DFT results

Formula	Space group	Functional	Remark	Theoretical band gap with SOC [eV]
RhAuSb4	P21/c	HSE06	-	0.00
Mg6IrZn5	P2/m	r2SCAN	-	0.00
Y2Au4CdIn	P4/mmm	r2SCAN	-	0.00
Y4C2TeS	P-6m2	HSE06	-	0.00
Au3In2Sb	Cmcm	r2SCAN	-	0.00
Am2VO4	I4/mmm	r2SCAN+U	-	0.00
Pt7Al	Fm-3m	r2SCAN	-	0.00
Y8Pd2Au	C2/m	r2SCAN	-	0.00
Remeika phase Sm3Co4Sn13	-	r2SCAN	4f levels left out	0.00
Ba2NiIr3Sn4	P-4m2	r2SCAN	-	0.00
YRhAu2	P4/mmm	HSE06	-	0.00
Y4Ga2Sn5	P2/m	r2SCAN	-	0.00